Simulation summary

r2SCAN run on InAgS₂ (R3̄m, rhombohedral) finished: percentage lattice strain Δa/a at 1% volume dilatation = 0.29, percent expansion of the c axis for 1% volume expansion = 0.43